r²SCAN run on InAu2La3 (P4/mmm) finished: minimum lanthanum–gold bond distance d_min = 3.26 Å, minimum lanthanum–indium bond distance d_min = 3.43 Å
r2SCAN+rVV10 run on InPS4 (C222_1) finished: minimum phosphorus–sulfur bond distance d_min = 2.04 Å, minimum indium–sulfur bond distance d_min = 2.46 Å
r²SCAN run on Zn4CuPtLa2 (Amm2) finished: minimum copper–zinc bond distance d_min = 2.58 Å, minimum platinum–zinc bond distance d_min = 2.68 Å, minimum lanthanum–platinum bond distance d_min = 2.82 Å, minimum lanthanum–copper bond distance d_min = 2.86 Å
r²SCAN run on PuNp4S10 (I4/m) finished: minimum neptunium–sulfur bond distance d_min = 2.80 Å, minimum plutonium–sulfur bond distance d_min = 2.81 Å
r²SCAN run on KPrSe2O8 (P2_1/c) finished: minimum selenium–oxygen bond distance d_min = 1.61 Å, minimum praseodymium–oxygen bond distance d_min = 2.47 Å, minimum potassium–oxygen bond distance d_min = 2.74 Å
r²SCAN run on AgIrEuH6 (F-43m) finished: minimum iridium–hydrogen bond distance d_min = 1.67 Å, minimum silver–hydrogen bond distance d_min = 2.55 Å, minimum europium–hydrogen bond distance d_min = 2.55 Å
r2SCAN+rVV10 run on C8H10Cl2MnN4O2 (C2/c) finished: minimum oxygen–hydrogen bond distance d_min = 0.97 Å, minimum carbon–hydrogen bond distance d_min = 1.08 Å, minimum carbon–nitrogen bond distance d_min = 1.33 Å, minimum manganese–nitrogen bond distance d_min = 2.26 Å, minimum hydrogen–chlorine bond distance d_min = 2.27 Å
r²SCAN run on Cs6BaF8 (Fm-3m) finished: minimum barium–fluorine bond distance d_min = 2.58 Å, minimum cesium–fluorine bond distance d_min = 3.00 Å
r²SCAN run on Sc2Co2Ge (Immm) finished: shortest Co–Co bond length = 2.22 Å, minimum cobalt–germanium bond distance d_min = 2.44 Å, minimum scandium–cobalt bond distance d_min = 2.72 Å
r2SCAN+rVV10 run on La3Se2S (Immm) finished: minimum lanthanum–sulfur bond distance d_min = 2.93 Å, minimum lanthanum–selenium bond distance d_min = 3.01 Å
r2SCAN+rVV10 run on Bi2GaRbCs2 (Ibam) finished: minimum gallium–bismuth bond distance d_min = 2.85 Å, minimum rubidium–bismuth bond distance d_min = 3.67 Å, minimum cesium–bismuth bond distance d_min = 3.73 Å
r2SCAN+rVV10 run on Ba6SnO2 (C2/m) finished: minimum barium–oxygen bond distance d_min = 2.48 Å, minimum barium–tin bond distance d_min = 3.45 Å
r2SCAN+rVV10 run on UCa2Tl2Se6 (C2/m) finished: minimum uranium–selenium bond distance d_min = 2.69 Å, minimum calcium–selenium bond distance d_min = 2.94 Å, minimum thallium–selenium bond distance d_min = 3.20 Å
r²SCAN run on PbSrBa (Pnma) finished: minimum strontium–lead bond distance d_min = 3.42 Å, minimum barium–lead bond distance d_min = 3.63 Å
r²SCAN run on ZnFe3Ti2 (P6_3/mmc) finished: shortest Fe–Fe bond length = 2.34 Å, minimum iron–zinc bond distance d_min = 2.46 Å, minimum titanium–iron bond distance d_min = 2.82 Å
r2SCAN+rVV10 run on C9H20Cl2N2O5Pt (P-1) finished: minimum hydrogen–chlorine bond distance d_min = 2.31 Å, minimum platinum–chlorine bond distance d_min = 2.32 Å